## zinc(II) selenide (ZnSe), slab model of the (110) surface, about 12 Å thick, with Te for the outermost Se
DFT-PBEsol results
E<sub>vac</sub> − E<sub>CBM</sub>: 3.70 eV

## CsAuO (space group Cmcm, orthorhombic), (1 0 0) slab, 8.7 Å film
DFT-r2SCAN results
E<sub>vac</sub> − E<sub>CBM</sub>: 1.56 eV

## HfPtS2Se2 (space group Imm2), (110) surface, 10.6 Å film
DFT-PBE results
E<sub>vac</sub> − E<sub>CBM</sub>: 5.34 eV

## PtTe2, P substituting for Te in a sheet, 4.17% P
PW91 results
E<sub>vac</sub> − E<sub>CBM</sub>: 4.56 eV

## SnGeSi (space group Cm, monoclinic), (0 1 0) slab, 4.2 Å film, hydrogen-capped
HSEsol results
E<sub>vac</sub> − E<sub>CBM</sub>: 2.90 eV

## W<sub>2</sub>MoS<sub>5</sub>Se (space group Cm, monoclinic), nanosheet, 2 layers
DFT-PBE results
remark: doubtful
E<sub>vac</sub> − E<sub>CBM</sub>: 4.18 eV

## Zn3SSeTe (space group Cm), (010) surface, 4.1 Å film
DFT-PBE results
E<sub>vac</sub> − E<sub>CBM</sub>: 3.24 eV

## NaCl-type strontium sulphide, (1 1 0) slab, 12.8 Å film
DFT-PBE results
E<sub>vac</sub> − E<sub>CBM</sub>: 1.94 eV